{"compound": "CuLaRh", "space_group": "#187", "method": "r2SCAN meta-GGA", "Bader partial charge averaged over La sites [e]": 1.54, "Bader partial charge averaged over Rh sites [e]": -1.12, "Bader partial charge averaged over Cu sites [e]": -0.42}